r²SCAN run on MgBeSe₂ (I4̄2d, #122) finished: electron density of states mass = 0.39 m_e, effective density of conduction states at 300 K = 6.1e+18 per cm³, distance to the next conduction band = 0.52 eV, hole mass = 0.89 m_e, hole density of states mass = 1.3 m_e, effective density of valence states at 300 K = 3.8e+19 per cm³
r²SCAN run on SrFe₂OS₂ (Pmmn, #59) finished: electron density of states mass = 7.4 m_e, effective density of conduction states at 300 K = 5.1e+20 per cm³, distance to the next conduction band of its spin = 0.00 eV, hole mass = 7.0 m_e, hole density of states mass = 11 m_e, effective density of valence states at 300 K = 8.7e+20 per cm³
r²SCAN run on ordered Sr₀.₅Ca₀.₅O₂ (C2/m, #12) finished: electron density of states mass = 2.8 m_e, effective density of conduction states at 300 K = 1.2e+20 per cm³, distance to the next conduction band = 2.07 eV, hole mass = 2.4 m_e, hole density of states mass = 5.8 m_e, effective density of valence states at 300 K = 3.5e+20 per cm³
r²SCAN run on TlAgTeF₆ (P3, #143) finished: electron density of states mass = 1.8 m_e, effective density of conduction states at 300 K = 5.9e+19 per cm³, distance to the next conduction band = 1.22 eV, hole mass = 12 m_e, hole density of states mass = 18 m_e, effective density of valence states at 300 K = 1.9e+21 per cm³
r²SCAN run on BiCu₂AlS₄ (I4̄2m, #121) finished: electron density of states mass = 0.94 m_e, effective density of conduction states at 300 K = 2.3e+19 per cm³, distance to the next conduction band = 0.81 eV, hole mass = 1.3 m_e, hole density of states mass = 4.9 m_e, effective density of valence states at 300 K = 2.7e+20 per cm³
r²SCAN run on cadmium(II) oxide (Pm3̄n, #223) finished: electron density of states mass = 0.15 m_e, effective density of conduction states at 300 K = 1.5e+18 per cm³, distance to the next conduction band = 4.56 eV, hole mass = 1.8 m_e, hole density of states mass = 4.4 m_e, effective density of valence states at 300 K = 2.3e+20 per cm³
r2SCAN+rVV10 run on KSnS₃ (P1̄, #2) finished: electron density of states mass = 0.96 m_e, effective density of conduction states at 300 K = 2.4e+19 per cm³, distance to the next conduction band = 0.64 eV, hole mass = 2.1 m_e, hole density of states mass = 3.4 m_e, effective density of valence states at 300 K = 1.6e+20 per cm³
r²SCAN run on Sr₂TcO₃N (Cmcm, #63) finished: electron density of states mass = 4.2 m_e, effective density of conduction states at 300 K = 2.1e+20 per cm³, distance to the next conduction band of its spin = 0.19 eV, hole mass = 0.60 m_e, hole density of states mass = 6.2 m_e, effective density of valence states at 300 K = 3.8e+20 per cm³
r2SCAN+rVV10 run on Sr₂CdAsP (Cmc2₁, #36) finished: electron density of states mass = 0.17 m_e, effective density of conduction states at 300 K = 1.7e+18 per cm³, distance to the next conduction band = 0.64 eV, hole mass = 0.46 m_e, hole density of states mass = 0.55 m_e, effective density of valence states at 300 K = 1e+19 per cm³
r²SCAN run on SrCdF₄ (I4₁/a, #88) finished: electron density of states mass = 0.53 m_e, effective density of conduction states at 300 K = 9.7e+18 per cm³, distance to the next conduction band = 3.29 eV, hole mass = 4.0 m_e, hole density of states mass = 11 m_e, effective density of valence states at 300 K = 9.6e+20 per cm³
r2SCAN+U run on Ba3CrHf2O9 (C2/m) finished: electron density of states mass = 2.6 m_e, effective density of conduction states at 300 K = 1.1e+20 per cm³, distance to the next conduction band of its spin = 1.49 eV, hole mass = 4.9 m_e, hole density of states mass = 4.5 m_e, effective density of valence states at 300 K = 2.4e+20 per cm³
r2SCAN+rVV10 run on C₂₆H₃₀N₄S₄ (P1̄, #2) finished: electron density of states mass = 6.9 m_e, effective density of conduction states at 300 K = 4.6e+20 per cm³, distance to the next conduction band = 1.15 eV, hole mass = 1.9 m_e, hole density of states mass = 4.4 m_e, effective density of valence states at 300 K = 2.3e+20 per cm³
r2SCAN+rVV10 run on Pb2InPuBr8 (P2/m) finished: electron density of states mass = 8.4 m_e, effective density of conduction states at 300 K = 6.1e+20 per cm³, distance to the next conduction band of its spin = 0.00 eV, distance to the conduction bottom of the other spin = 1.31 eV, hole mass = 1.2 m_e, hole density of states mass = 1.0 m_e
r²SCAN run on NaHf₂N₃ (Cmcm, #63) finished: electron density of states mass = 0.47 m_e, effective density of conduction states at 300 K = 8.2e+18 per cm³, distance to the next conduction band = 1.85 eV, hole mass = 0.36 m_e, hole density of states mass = 0.99 m_e, effective density of valence states at 300 K = 2.5e+19 per cm³
r²SCAN run on Sr3ZnTc2O9 (P-3m1) finished: electron density of states mass = 4.9 m_e, effective density of conduction states at 300 K = 2.7e+20 per cm³, distance to the next conduction band of its spin = 0.01 eV, hole mass = 2.7 m_e, hole density of states mass = 8.2 m_e, effective density of valence states at 300 K = 5.9e+20 per cm³
r²SCAN run on Ra₂EuNbO₆ (Fm3̄m, #225) finished: electron density of states mass = 21 m_e, effective density of conduction states at 300 K = 2.5e+21 per cm³, distance to the next conduction band of its spin = 2.30 eV, hole mass = 7.0 m_e, hole density of states mass = 5.8 m_e, effective density of valence states at 300 K = 3.5e+20 per cm³
r²SCAN run on Li3CuZr2S6 (C2/m) finished: electron density of states mass = 1.0 m_e, effective density of conduction states at 300 K = 2.7e+19 per cm³, distance to the next conduction band = 0.47 eV, hole mass = 0.91 m_e, hole density of states mass = 0.85 m_e, effective density of valence states at 300 K = 2e+19 per cm³
r2SCAN+rVV10 run on C₁₀H₁₄ClN₃O₂ (Cc, #9) finished: electron density of states mass = 7.1 m_e, effective density of conduction states at 300 K = 4.8e+20 per cm³, distance to the next conduction band = 0.17 eV, hole mass = 3.9 m_e, hole density of states mass = 6.9 m_e, effective density of valence states at 300 K = 4.5e+20 per cm³
r²SCAN run on KAl2O2(PO4) (C2/c) finished: electron density of states mass = 0.48 m_e, effective density of conduction states at 300 K = 8.4e+18 per cm³, distance to the next conduction band = 2.24 eV, hole mass = 7.3 m_e, hole density of states mass = 6.5 m_e, effective density of valence states at 300 K = 4.1e+20 per cm³
r2SCAN+rVV10 run on Al(SeH)Se (Pm) finished: electron density of states mass = 1.4 m_e, effective density of conduction states at 300 K = 4.2e+19 per cm³, distance to the next conduction band = 0.05 eV, hole mass = 1.1 m_e, hole density of states mass = 1.7 m_e, effective density of valence states at 300 K = 5.5e+19 per cm³
r2SCAN+rVV10 run on Cs₂NpS₂Cl₂ (I4/mmm, #139) finished: electron density of states mass = 4.1 m_e, effective density of conduction states at 300 K = 2.1e+20 per cm³, distance to the next conduction band of its spin = 0.00 eV, hole mass = 1.5 m_e, hole density of states mass = 3.1 m_e, effective density of valence states at 300 K = 1.3e+20 per cm³
r²SCAN run on ordered PbZr₀.₇₅Ti₀.₂₅O₃ (P1, #1) finished: electron density of states mass = 2.7 m_e, effective density of conduction states at 300 K = 1.1e+20 per cm³, distance to the next conduction band = 0.07 eV, hole mass = 0.88 m_e, hole density of states mass = 1.3 m_e, effective density of valence states at 300 K = 3.7e+19 per cm³
r2SCAN+rVV10 run on C₁₇H₂₂O₅S (P1, #1) finished: electron density of states mass = 17 m_e, effective density of conduction states at 300 K = 1.8e+21 per cm³, distance to the next conduction band = 0.46 eV, hole mass = 22 m_e, hole density of states mass = 14 m_e, effective density of valence states at 300 K = 1.3e+21 per cm³
r²SCAN run on BaSr₂F₆ (I4/mmm, #139) finished: electron density of states mass = 0.60 m_e, effective density of conduction states at 300 K = 1.2e+19 per cm³, distance to the next conduction band = 0.83 eV, hole mass = 5.5 m_e, hole density of states mass = 14 m_e, effective density of valence states at 300 K = 1.3e+21 per cm³
r2SCAN+U run on Mn₅Cr(PO₄)₆ (P1, #1) finished: electron density of states mass = 1.6 m_e, effective density of conduction states at 300 K = 5.1e+19 per cm³, distance to the next conduction band of its spin = 0.46 eV, distance to the conduction bottom of the other spin = 0.25 eV, hole mass = 4.1 m_e, hole density of states mass = 4.4 m_e
r2SCAN+rVV10 run on C₂₀H₂₂O₄ (C2, #5) finished: electron density of states mass = 9.8 m_e, effective density of conduction states at 300 K = 7.7e+20 per cm³, distance to the next conduction band = 0.28 eV, hole mass = 6.3 m_e, hole density of states mass = 9.0 m_e, effective density of valence states at 300 K = 6.7e+20 per cm³
r2SCAN+rVV10 run on Cu₂RuO₅ (P4mm, #99) finished: electron density of states mass = 2.3 m_e, effective density of conduction states at 300 K = 8.8e+19 per cm³, distance to the next conduction band of its spin = 1.07 eV, hole mass = 0.53 m_e, hole density of states mass = 2.1 m_e, effective density of valence states at 300 K = 7.7e+19 per cm³
r2SCAN+rVV10 run on C₃H₄N₆O₂ (P2₁/c, #14) finished: electron density of states mass = 32 m_e, effective density of conduction states at 300 K = 4.5e+21 per cm³, distance to the next conduction band = 0.00 eV, hole mass = 5.7 m_e, hole density of states mass = 7.9 m_e, effective density of valence states at 300 K = 5.6e+20 per cm³
r²SCAN run on sodium lanthanum sulfate (P1̄, #2) finished: electron density of states mass = 45 m_e, effective density of conduction states at 300 K = 7.6e+21 per cm³, distance to the next conduction band = 0.00 eV, hole mass = 6.3 m_e, hole density of states mass = 8.6 m_e, effective density of valence states at 300 K = 6.3e+20 per cm³
r2SCAN+U run on CsCe₂Br₇ (Pnma, #62) finished: electron density of states mass = 19 m_e, effective density of conduction states at 300 K = 2e+21 per cm³, distance to the next conduction band of its spin = 0.00 eV, distance to the conduction bottom of the other spin = 0.86 eV, hole density of states mass = 14 m_e, effective density of valence states at 300 K = 1.4e+21 per cm³
r2SCAN+rVV10 run on C₆H₁₈ClN₃O₇S (P31c, #159) finished: electron density of states mass = 0.53 m_e, effective density of conduction states at 300 K = 9.8e+18 per cm³, distance to the next conduction band = 1.29 eV, hole mass = 16 m_e, hole density of states mass = 21 m_e, effective density of valence states at 300 K = 2.4e+21 per cm³
r2SCAN+U+rVV10 run on KMoOCl₄ (P2₁/c, #14) finished: electron density of states mass = 7.5 m_e, effective density of conduction states at 300 K = 5.2e+20 per cm³, distance to the next conduction band of its spin = 0.00 eV, hole density of states mass = 21 m_e, effective density of valence states at 300 K = 2.3e+21 per cm³, distance to the next valence band of its spin = 0.00 eV